DFT results

We ran r2SCAN+SOC on hexagonal Hf4AuZnC2 [#187] (remark: doubtful: it includes the strain energy of another functional's geometry) and found that its enthalpy of formation is -0.73 eV per atom.
When PtPd2Ge4 [R-3m] is calculated with HSE06 (remark: doubtful: it includes the strain energy of another functional's geometry), the enthalpy of formation is -0.39 eV per atom.
When SrRuO3 [R-3m] is calculated with LDA (remark: doubtful: it includes the strain energy of another functional's geometry), the enthalpy of formation is -2.32 eV per atom.
We ran vdW-DF-cx on Ga5Al2N7 [Imm2] (remark: doubtful: it includes the strain energy of another functional's geometry) and found that its enthalpy of formation is -0.90 eV per atom.
We ran r2SCAN+rVV10 on tetragonal TaNb3Sn8 [#89] and found that its enthalpy of formation is -0.10 eV per atom.
We ran BLYP on orthorhombic Ti3MoSi4 [#36] (remark: doubtful: it includes the strain energy of another functional's geometry) and found that its enthalpy of formation is -0.39 eV per atom.
We ran LDA on monoclinic BaInGa2Ge [#5] (remark: doubtful: it includes the strain energy of another functional's geometry) and found that its enthalpy of formation is -0.41 eV per atom.
We ran r2SCAN on In3Al6BC2 [C2/m] and found that its enthalpy of formation is 0.01 eV per atom.
When orthorhombic Bi4SeTe5 [#44] is calculated with SevenNet-0 (machine-learned potential), the enthalpy of formation is -0.13 eV per atom.
When orthorhombic ZnSnO3 (zinc tin trioxide) [#30] is calculated with LDA (remark: doubtful: it includes the strain energy of another functional's geometry), the enthalpy of formation is -1.86 eV per atom.
When NiPdIr4Si4 [C2/m] is calculated with r2SCAN, the enthalpy of formation is -0.57 eV per atom.
We ran MS1 on a sheet of trigonal WMo2O8 [#164] (layer count 1) (remark: doubtful: it includes the strain energy of another functional's geometry) and found that its enthalpy of formation is -1.92 eV per atom.
When tetragonal VMo4GeSi2 [#140] is calculated with OFR2 (remark: doubtful: it includes the strain energy of another functional's geometry), the enthalpy of formation is -0.35 eV per atom.
When monoclinic MgAg2SiTe2S2 [#5] is calculated with PET-MAD-S 1.6+D3(BJ) (machine-learned potential), the enthalpy of formation is -0.55 eV per atom.
When orthorhombic Cd3S2Te [#43] is calculated with r2SCAN, the enthalpy of formation is -0.72 eV per atom.
When monoclinic Cd5STe2Se2 [#12] is calculated with PBEsol, the enthalpy of formation is -0.38 eV per atom.